Calculated properties

Crystal  Case  Theory  Remark  Result
H-covered Si(110)  reaction Si3H8(g) + H* → SiH3* + Si2H6(g) (exchange with a surface group; the molecule's Si atom gives one of its own H atoms to the leaving group, and takes the surface's) at a surface Si atom, 1.25 nm² cell  RPBE//r²SCAN+rVV10  not checked against measurements  adsorption energy before reaction (negative if bound) 0.22 eV; reaction energy from separated reactants to separated products 0.12 eV; reaction energy excluding product desorption (separated reactants to adsorbed products) 0.25 eV; energy cost of desorbing the gaseous product from the surface -0.13 eV
a-SiO2 with 4.1 Si-CH3 groups/nm²  etch step (*O)3Si(CH3) + HCl(g) → (*O)2SiCl(CH3) + *OH (HCl breaking the Si-O back bond), initial d(Si-O) = 1.61, 1.64, 1.66 Å and d(Si-C) = 1.84 Å at the reacting Si, 1.66 Å bond broken, cell area 1.45 nm²  rev-vdW-DF2//r²SCAN+rVV10  not checked against measurements; one patch of a glass that a learned potential made; one site of one small amorphous model  reactant adsorption energy (negative if bound) -0.37 eV; reaction energy E_rxn of product formation at the best site located, referenced to infinitely separated reactants -1.18 eV